Simulation summary

V₈TaHf₃ [No. 156] by r2SCAN → volumetric mass density 9.73 g/cm3
InPd₆Ba₂Si [No. 166] by r2SCAN → volumetric mass density 7.77 g/cm3
ZrIn₂F₆ [No. 12] by r²SCAN+rVV10 → volumetric mass density 4.41 g/cm3
IrZnSr₂O₆ [No. 2] by r2SCAN → volumetric mass density 7.11 g/cm3
W₂CaO₆ [No. 12] by r²SCAN+U → volumetric mass density 7.02 g/cm3
MnBiF₅ [No. 15] by r²SCAN+U (remark: elastically unstable) → volumetric mass density 6.49 g/cm3
Pt₄MnCa₂Ge₃ [No. 115] by r2SCAN (remark: elastically unstable) → volumetric mass density 10.1 g/cm3
VTiAlO₆ [No. 102] by r2SCAN → volumetric mass density 4.24 g/cm3
C₄H₁₄Cl₂N₂O [No. 15] by r²SCAN+rVV10 (remark: elastically unstable) → volumetric mass density 1.48 g/cm3
Bi3OSe3 [P63/m] by r²SCAN+rVV10 → volumetric mass density 7.46 g/cm3
Co7Ni9 [Pm-3m] by r2SCAN (remark: elastically unstable) → volumetric mass density 8.92 g/cm3
Pd₄NiSr₂Ge₃ [No. 115] by r2SCAN → volumetric mass density 7.57 g/cm3
ZnRhNiGe [No. 119] by r2SCAN (remark: elastically unstable) → volumetric mass density 9.74 g/cm3
RhNiCuF₆ [No. 102] by r²SCAN+U → volumetric mass density 5.30 g/cm3
Zr₅B₆ [No. 65] by r2SCAN → volumetric mass density 6.22 g/cm3
InNF [C2/m] by r²SCAN+rVV10 (remark: elastically unstable) → volumetric mass density 3.93 g/cm3
Mo₉Tl₂S₁₁ [No. 148] by r2SCAN → volumetric mass density 5.97 g/cm3
AuCu₂SbS₄ [No. 121] by r2SCAN → volumetric mass density 5.77 g/cm3
HfMnSr₂O₆ [No. 225] by r²SCAN+U → volumetric mass density 6.82 g/cm3
C₁₀H₁₄Cu₂N₄O₈ [No. 2] by r²SCAN+rVV10 → volumetric mass density 2.18 g/cm3
ordered HgTe₀.₇₅Se₀.₂₅ [No. 31] by r²SCAN+rVV10 → volumetric mass density 7.89 g/cm3
Ba2NbO4 [P21/c] by r2SCAN → volumetric mass density 5.52 g/cm3
strontium iron niobate [No. 225] by r²SCAN+U → volumetric mass density 5.53 g/cm3
ordered Ga₀.₅Al₀.₅F₂ [No. 12] by r²SCAN+rVV10 → volumetric mass density 3.67 g/cm3